Calculated properties

[r2SCAN+rVV10//rev-vdW-DF2] CH3NCH adsorbed on Ni-terminated δ-Ni2Si(100) (axes b < a < c) (remark: the same calculation in rev-vdW-DF2 missed its lab check): ΔE_form with CH₄, NH₃ and H₂ gases as the energy reference = 2.09 eV
[r²SCAN] molecular O₂ at an interstitial site in a-InGaZnO₄ with a reduced density of 5.53 g/cm³, site next to a void, relaxing at q = 0 to triplet O₂ with no O–metal bonds, Fermi level at the CBM, referenced to gas-phase O₂ (remark: a learned potential made the glass; not checked against measurements, and a related check on crystals missed; without dispersion; one site in one model): defect formation energy, q = -1 = -0.78 eV
[RPBE] lone aluminum atom adsorbed on the (311) plane of its own fcc crystal (Al), non-reconstructed surface (remark: not checked against measurements): E^f with respect to bulk = 0.19 eV
[rev-vdW-DF2] AlH(CH₃)₂F on Al-terminated RuAl(100) (remark: this method missed its lab check): formation energy w.r.t. Al(s) + CH₄(g) + HF(g) + H₂(g) = -2.52 eV
[RPBE//rev-vdW-DF2] C2 adsorbed on Ru(0001) with a precoverage of 3.9 CN nm⁻², 1.02 nm² surface supercell (remark: the same calculation in rev-vdW-DF2 missed its lab check on clean surfaces): ΔE_f [CH₄(g)/H₂(g) reference] = 4.38 eV, change in adsorbate binding energy from the clean surface (positive = weakened, negative = strengthened) = 0.78 eV
[HSE06] V_O near the a-Al₂O₃/a-In₃GaZn₂O₈ interface, with the Fermi level at the a-In₃GaZn₂O₈ VBM and O₂ molecules as reference state, 2.6 Å into a-In₃GaZn₂O₈ from interface 1, bonds to 3 indium and 1 zinc (remark: one site in one model; not checked against measurements): formation energy (q = 0) = 3.27 eV
[optB88-vdW//rev-vdW-DF2] adsorbed cyclo[CCHCH₂CH₂CHCHCHCH] on the Si-terminated IrSi(011) surface (axes b < a < c) (remark: the same calculation in rev-vdW-DF2 missed its lab check): ΔE_f [CH₄(g)/H₂(g) reference] = 7.96 eV
[rev-vdW-DF2] atomic H coadsorbed with 11.9 preadsorbed F atoms per nm² on Rh(111), 1.01 nm² surface supercell (remark: this method missed its lab check on clean surfaces): formation energy relative to H₂(g) = 0.16 eV, change in adsorbate binding energy from the clean surface (positive = weakened, negative = strengthened) = 0.68 eV